At the level of a mean-field microkinetic model on r2SCAN+rVV10//rev-vdW-DF2 (worse than guessing on published processes), thermal atomic layer deposition of HfSi on Si-terminated HfSi(210) (cell setting b < c < a) using HfCl4 followed by SiHCl3 and then H2 (doses: 10 Pa for 2 s then 100 Pa for 10 s then 100 Pa for 10 s, with 5 s purges) (remark: this model missed its lab check; some by-products' volatility is assumed; no growth of HfSi, with solid HfCl3 favoured; that may be false, as this functional puts deposition too far uphill) shows a net growth per cycle (GPC) of Hf at 100 °C of 0.00 atoms/nm² and a net growth per cycle (GPC) of Si at 100 °C of 0.00 atoms/nm².